Simulation summary

- gas-phase ligand exchange Ti(CH3)2Cp2 + AlCl3 → Ti(CH3)2CpCl + AlCpCl2: transition-state theory with Eckart tunneling on ωB97M-V//ωB97X-D3(BJ) (remark: not checked against measurements; a lower saddle may exist) log₁₀ of the rate coefficient in cm³ molecule⁻¹ s⁻¹ at 100 °C in the high-pressure limit -18.5, log₁₀ of the rate coefficient in cm³ molecule⁻¹ s⁻¹ at 200 °C in the high-pressure limit -17.7, log₁₀ of the rate coefficient in cm³ molecule⁻¹ s⁻¹ at 300 °C in the high-pressure limit -17.2, log₁₀ of the rate coefficient in cm³ molecule⁻¹ s⁻¹ at 400 °C in the high-pressure limit -16.9
- gas-phase conversion of MoO2Br2 to MoO2(CH3CH2O)Br via protonolysis by CH3CH2OH with release of HBr: transition-state theory with Eckart tunneling on PBE0-D3(BJ)//ωB97X-D3(BJ) (remark: the same calculation in ωB97M-V missed its lab check on rates) log₁₀ of the rate coefficient in cm³ molecule⁻¹ s⁻¹ at 100 °C in the high-pressure limit -18.5, log₁₀ of the rate coefficient in cm³ molecule⁻¹ s⁻¹ at 200 °C in the high-pressure limit -17.8, log₁₀ of the rate coefficient in cm³ molecule⁻¹ s⁻¹ at 300 °C in the high-pressure limit -17.3, log₁₀ of the rate coefficient in cm³ molecule⁻¹ s⁻¹ at 400 °C in the high-pressure limit -16.9
- gas-phase conversion of Sn(CH3)4 to Sn(CH3O)(CH3)3 via protonolysis by CH3OH with release of CH4: transition-state theory with Eckart tunneling on r2SCAN-D4//ωB97X-D3(BJ) (remark: the same calculation in ωB97M-V missed its lab check on rates) log₁₀ of the rate coefficient in cm³ molecule⁻¹ s⁻¹ at 100 °C in the high-pressure limit -29.2, log₁₀ of the rate coefficient in cm³ molecule⁻¹ s⁻¹ at 200 °C in the high-pressure limit -25.9, log₁₀ of the rate coefficient in cm³ molecule⁻¹ s⁻¹ at 300 °C in the high-pressure limit -23.7, log₁₀ of the rate coefficient in cm³ molecule⁻¹ s⁻¹ at 400 °C in the high-pressure limit -22.2
- metathesis reaction SnCl2 + GeH4 → SnHCl + GeH3Cl in the gas phase: transition-state theory with Eckart tunneling on r2SCAN-D4//ωB97X-D3(BJ) (remark: not checked against measurements) log₁₀ of the rate coefficient in cm³ molecule⁻¹ s⁻¹ at 100 °C in the high-pressure limit -25.8, log₁₀ of the rate coefficient in cm³ molecule⁻¹ s⁻¹ at 200 °C in the high-pressure limit -23.1, log₁₀ of the rate coefficient in cm³ molecule⁻¹ s⁻¹ at 300 °C in the high-pressure limit -21.3, log₁₀ of the rate coefficient in cm³ molecule⁻¹ s⁻¹ at 400 °C in the high-pressure limit -20.1
- metathesis reaction W(CH3)6 + Zn(C2H5)2 → W(C2H5)(CH3)5 + Zn(C2H5)(CH3) in the gas phase: transition-state theory with Eckart tunneling on r2SCAN-D4//ωB97X-D3(BJ) (remark: not checked against measurements; overstated, as the saddle lies below the reactants) log₁₀ of the rate coefficient in cm³ molecule⁻¹ s⁻¹ at 100 °C in the high-pressure limit -19.2, log₁₀ of the rate coefficient in cm³ molecule⁻¹ s⁻¹ at 200 °C in the high-pressure limit -18.8, log₁₀ of the rate coefficient in cm³ molecule⁻¹ s⁻¹ at 300 °C in the high-pressure limit -18.5, log₁₀ of the rate coefficient in cm³ molecule⁻¹ s⁻¹ at 400 °C in the high-pressure limit -18.3
- the gas-phase abstraction Cu(P(CH3)3)Cp + CH3 → Cu(P(CH2)(CH3)2)Cp + CH4: transition-state theory with Eckart tunneling on PW6B95-D3(BJ)//ωB97X-D3(BJ) (remark: not checked against measurements) log₁₀ of the rate coefficient in cm³ molecule⁻¹ s⁻¹ at 100 °C in the high-pressure limit -18.0, log₁₀ of the rate coefficient in cm³ molecule⁻¹ s⁻¹ at 200 °C in the high-pressure limit -17.2, log₁₀ of the rate coefficient in cm³ molecule⁻¹ s⁻¹ at 300 °C in the high-pressure limit -16.5, log₁₀ of the rate coefficient in cm³ molecule⁻¹ s⁻¹ at 400 °C in the high-pressure limit -16.0
- gas-phase abstraction Cu(P(CH3)3)(acac) + NH2 → Cu(CH3C(O)CHC(CH2)O)(P(CH3)3) + NH3, acac: acetylacetonate: transition-state theory with Eckart tunneling on PBE0-D3(BJ)//ωB97X-D3(BJ) (remark: not checked against measurements) log₁₀ of the rate coefficient in cm³ molecule⁻¹ s⁻¹ at 100 °C in the high-pressure limit -14.5, log₁₀ of the rate coefficient in cm³ molecule⁻¹ s⁻¹ at 200 °C in the high-pressure limit -14.2, log₁₀ of the rate coefficient in cm³ molecule⁻¹ s⁻¹ at 300 °C in the high-pressure limit -14.1, log₁₀ of the rate coefficient in cm³ molecule⁻¹ s⁻¹ at 400 °C in the high-pressure limit -13.9
- the gas-phase reaction MoOF4 + SiCl(OSiH3)3 → Mo(OSi(OSiH3)3)ClF4, second reactant: a molecular model of a chloride; surface modeled: silica: transition-state theory with Eckart tunneling on PBE0-D3(BJ)//ωB97X-D3(BJ) (remark: not checked against measurements) log₁₀ of the rate coefficient in cm³ molecule⁻¹ s⁻¹ at 100 °C in the high-pressure limit -32.4, log₁₀ of the rate coefficient in cm³ molecule⁻¹ s⁻¹ at 200 °C in the high-pressure limit -28.9, log₁₀ of the rate coefficient in cm³ molecule⁻¹ s⁻¹ at 300 °C in the high-pressure limit -26.7, log₁₀ of the rate coefficient in cm³ molecule⁻¹ s⁻¹ at 400 °C in the high-pressure limit -25.0
- gas-phase protolysis Cu(dmap)2 + (CH3)2NNH2 → Cu(CH3N(CH3)NH)(dmap) + Hdmap, Hdmap: 1-dimethylamino-2-propanol, dmap: 1-dimethylamino-2-propoxide: transition-state theory with Eckart tunneling on ωB97M-V//ωB97X-D3(BJ) (remark: this method missed its lab check on rates) log₁₀ of the rate coefficient in cm³ molecule⁻¹ s⁻¹ at 100 °C in the high-pressure limit -20.0, log₁₀ of the rate coefficient in cm³ molecule⁻¹ s⁻¹ at 200 °C in the high-pressure limit -18.6, log₁₀ of the rate coefficient in cm³ molecule⁻¹ s⁻¹ at 300 °C in the high-pressure limit -18.2, log₁₀ of the rate coefficient in cm³ molecule⁻¹ s⁻¹ at 400 °C in the high-pressure limit -17.9
- gas-phase oxidative addition of H2O to CuI to form CuH(OH)I: transition-state theory with Eckart tunneling on ωB97M-V//ωB97X-D3(BJ) (remark: this method missed its lab check on rates; part of the path wasn't followed, so the barrier may be higher; needs a change of spin, so may be far slower; may be far slower at low pressure; a path in another spin may be far faster) log10(k_∞/cm³ molecule⁻¹ s⁻¹) at 100 °C on the triplet surface -53.9, log10(k_∞/cm³ molecule⁻¹ s⁻¹) at 200 °C on the triplet surface -45.0, log10(k_∞/cm³ molecule⁻¹ s⁻¹) at 300 °C on the triplet surface -39.1, log10(k_∞/cm³ molecule⁻¹ s⁻¹) at 400 °C on the triplet surface -34.9
- insertion SiH2I2(g) + SiF2(g) → SiHF2SiHI2(g): transition-state theory with Eckart tunneling on ωB97M-V//ωB97X-D3(BJ) (remark: this method missed its lab check on rates; may be far slower at low pressure) log₁₀ of the rate coefficient in cm³ molecule⁻¹ s⁻¹ at 100 °C in the high-pressure limit -31.1, log₁₀ of the rate coefficient in cm³ molecule⁻¹ s⁻¹ at 200 °C in the high-pressure limit -27.6, log₁₀ of the rate coefficient in cm³ molecule⁻¹ s⁻¹ at 300 °C in the high-pressure limit -25.3, log₁₀ of the rate coefficient in cm³ molecule⁻¹ s⁻¹ at 400 °C in the high-pressure limit -23.6
- gas-phase conversion of GeCl4 to GeCl3PH2 via protonolysis by PH3 with release of HCl: transition-state theory with Eckart tunneling on ωB97M-V//ωB97X-D3(BJ) (remark: this method missed its lab check on rates) log₁₀ of the rate coefficient in cm³ molecule⁻¹ s⁻¹ at 100 °C in the high-pressure limit -34.4, log₁₀ of the rate coefficient in cm³ molecule⁻¹ s⁻¹ at 200 °C in the high-pressure limit -29.8, log₁₀ of the rate coefficient in cm³ molecule⁻¹ s⁻¹ at 300 °C in the high-pressure limit -26.8, log₁₀ of the rate coefficient in cm³ molecule⁻¹ s⁻¹ at 400 °C in the high-pressure limit -24.7
- MoF6 + CH3C(O)OH → Mo(CH3C(O)O)F5 + HF (protonolysis, gas phase): transition-state theory with Eckart tunneling on CCSD(T)//ωB97X-D3(BJ) (remark: the same calculation in ωB97M-V missed its lab check on rates; its basis overbinds saddles with such heavy atoms, so the barrier is probably too low) log₁₀ of the rate coefficient in cm³ molecule⁻¹ s⁻¹ at 100 °C in the high-pressure limit -18.9, log₁₀ of the rate coefficient in cm³ molecule⁻¹ s⁻¹ at 200 °C in the high-pressure limit -17.9, log₁₀ of the rate coefficient in cm³ molecule⁻¹ s⁻¹ at 300 °C in the high-pressure limit -17.3, log₁₀ of the rate coefficient in cm³ molecule⁻¹ s⁻¹ at 400 °C in the high-pressure limit -16.8
- the gas-phase oxidative addition Ru(CH3)Cp(CO) + CH3OH → RuH(CH3O)(CH3)Cp(CO): transition-state theory with Eckart tunneling on PW6B95-D3(BJ)//ωB97X-D3(BJ) (remark: the same calculation in ωB97M-V missed its lab check on rates; may be far slower at low pressure) log₁₀ of the rate coefficient in cm³ molecule⁻¹ s⁻¹ at 100 °C in the high-pressure limit -21.0, log₁₀ of the rate coefficient in cm³ molecule⁻¹ s⁻¹ at 200 °C in the high-pressure limit -19.9, log₁₀ of the rate coefficient in cm³ molecule⁻¹ s⁻¹ at 300 °C in the high-pressure limit -19.0, log₁₀ of the rate coefficient in cm³ molecule⁻¹ s⁻¹ at 400 °C in the high-pressure limit -18.4
- Si(CH3)3 + GeH3Cl abstraction channel of the gas-phase SiCl(CH3)3 + GeH3 reaction: transition-state theory with Eckart tunneling on PW6B95-D3(BJ)//ωB97X-D3(BJ) log₁₀ of the rate coefficient in cm³ molecule⁻¹ s⁻¹ at 100 °C in the high-pressure limit -27.9, log₁₀ of the rate coefficient in cm³ molecule⁻¹ s⁻¹ at 200 °C in the high-pressure limit -24.8, log₁₀ of the rate coefficient in cm³ molecule⁻¹ s⁻¹ at 300 °C in the high-pressure limit -22.8, log₁₀ of the rate coefficient in cm³ molecule⁻¹ s⁻¹ at 400 °C in the high-pressure limit -21.4
- gas-phase protolysis MoHCp(CO)3 + N2H4 → MoH(NH2NH)(CO)3 + CpH: transition-state theory with Eckart tunneling on r2SCAN-D4//ωB97X-D3(BJ) (remark: the same calculation in ωB97M-V missed its lab check on rates) log₁₀ of the rate coefficient in cm³ molecule⁻¹ s⁻¹ at 100 °C in the high-pressure limit -28.7, log₁₀ of the rate coefficient in cm³ molecule⁻¹ s⁻¹ at 200 °C in the high-pressure limit -25.7, log₁₀ of the rate coefficient in cm³ molecule⁻¹ s⁻¹ at 300 °C in the high-pressure limit -23.8, log₁₀ of the rate coefficient in cm³ molecule⁻¹ s⁻¹ at 400 °C in the high-pressure limit -22.4